We ran r2SCAN meta-GGA on RuCr₄ [I4/m] (-1% (001) biaxial strain) and found that its out-of-plane strain normal to (001) is 0.790 %. We ran DFT (PBEsol) on ZnHg₂Be₃S₆ [P3m1] (remark: without LO-TO splitting) and found that its highest Γ-point phonon frequency is 635 cm⁻¹. When In₆P₅N [C222] is calculated with r2SCAN meta-GGA, the density is 4.998 g/cm3, the average nearest-neighbor distance is 2.410 Å, the lattice parameter a is 5.763 Å, the unit-cell parameter b is 17.18 Å, the c lattice constant is 5.758 Å and the mean distance between the nitrogen site and the 4 closest atoms is 2.232 Å. When B19 PtMo is calculated with HISS, the minimum optical phonon frequency ω_min at the Γ point (imaginary modes negative) is 104.8 cm⁻¹.